When the (11-20) surface of hexagonal intermetallic Ir$_{2}$GaPb (space group P-6m2) (3.9-Å-thick slab) is calculated with DFT-PBE, the nearest-neighbor distance averaged over all atoms is 2.534 angstrom, the film thickness measured between the outermost atomic centers is 3.714 angstrom and the closest atom–atom distance is 2.435 angstrom.
When the (001) surface of rock-salt AgCl (space group Fm-3m) (16.8 Å film) is calculated with DFT-PBE, the nearest-neighbor distance averaged over all atoms is 2.783 angstrom and the film thickness measured between the outermost atomic centers is 14.15 angstrom.
We ran DFT-PBEsol on the (110) surface of orthorhombic intermetallic MnFe$_{2}$Ni$_{3}$ (space group Pmmm) (4.0-Å-thick slab) and found that its nearest-neighbor distance averaged over all atoms is 2.368 angstrom, its film thickness measured between the outermost atomic centers is 2.450 angstrom and its closest atom–atom distance is 2.349 angstrom.
When the (10-11) surface of akimotoite (MgSiO3) (space group R-3) (7.8 Å film) is calculated with DFT (LDA), the nearest-neighbor distance averaged over all atoms is 1.757 angstrom, the film thickness measured between the outermost atomic centers is 7.326 angstrom and the closest atom–atom distance is 1.616 angstrom.
When the (010) surface of monoclinic intermetallic TiWGa$_{6}$ (space group C2/m) (5.7-Å-thick slab) is calculated with DFT-PBE, the nearest-neighbor distance averaged over all atoms is 2.674 angstrom, the film thickness measured between the outermost atomic centers is 4.175 angstrom and the closest atom–atom distance is 2.555 angstrom.
When a sheet of Ge2SSe (space group Pmc21) (1 layer) is calculated with rVV10, the nearest-neighbor distance averaged over all atoms is 2.499 angstrom, the vertical height h between the lowest and highest atoms is 2.532 angstrom, the unit cell dimension a is 3.881 angstrom and the lattice constant b is 4.377 angstrom.
When a sheet of Hf6Ta2TeSSe14 is calculated with DFT-PBE, the nearest-neighbor distance averaged over all atoms is 2.630 angstrom, the vertical height h between the lowest and highest atoms is 3.571 angstrom, the unit cell dimension a is 12.81 angstrom, the lattice constant b is 14.79 angstrom, the average nearest-neighbor distance around S (CN = 3) is 2.543 angstrom and the average nearest-neighbor distance around Te (CN = 3) is 2.894 angstrom.
We ran DFT (LDA) on the (110) surface of orthorhombic intermetallic Fe$_{2}$CoCu (space group Pmmm) (4.0-Å-thick slab) and found that its nearest-neighbor distance averaged over all atoms is 2.331 angstrom, its film thickness measured between the outermost atomic centers is 2.425 angstrom and its closest atom–atom distance is 2.295 angstrom.